Mg2Pd4PbSi (space group R-3m); r2SCAN meta-GGA; net magnetic moment μ: 0.00 Bohr magnetons per atom
Ca3LiF6 (space group R-3m); rev-vdW-DF2; net magnetic moment μ: 0.00 Bohr magnetons per atom
AuBiO2 (space group R-3m); r2SCAN+rVV10; net magnetic moment μ: 0.00 Bohr magnetons per atom
Ga2Rh2La (space group P4/nmm); r2SCAN+rVV10; net magnetic moment μ: 0.00 Bohr magnetons per atom
Ta2O5 (space group I4/mmm); r2SCAN meta-GGA; net magnetic moment μ: 0.00 Bohr magnetons per atom
TaNaB4 (space group P6/mmm); r2SCAN meta-GGA; net magnetic moment μ: 0.00 Bohr magnetons per atom
inverse perovskite Ba3SiO; r2SCAN+rVV10; net magnetic moment μ: 0.00 Bohr magnetons per atom
LiF (space group P63/mmc); r2SCAN meta-GGA; net magnetic moment μ: 0.00 Bohr magnetons per atom
TiFeB (space group P-62m); r2SCAN meta-GGA; net magnetic moment μ: 0.00 Bohr magnetons per atom
AlAcO3 (space group Pm-3m); r2SCAN meta-GGA; net magnetic moment μ: 0.00 Bohr magnetons per atom
spinel Al2MgSe4; r2SCAN+rVV10; net magnetic moment μ: 0.00 Bohr magnetons per atom
Cu3Ba2NaAs3 (space group P-62m); r2SCAN meta-GGA; net magnetic moment μ: 0.00 Bohr magnetons per atom
Pb3InTe4 (space group Pm-3m); r2SCAN+rVV10; net magnetic moment μ: 0.00 Bohr magnetons per atom
HgZnTe2 (space group P-4m2); r2SCAN+rVV10; net magnetic moment μ: 0.00 Bohr magnetons per atom
Cd2P2Se6 (space group R-3); HSE06+D3; net magnetic moment μ: 0.00 Bohr magnetons per atom
Ba3CaTi4O12 (space group P4mm); r2SCAN meta-GGA; net magnetic moment μ: 0.00 Bohr magnetons per atom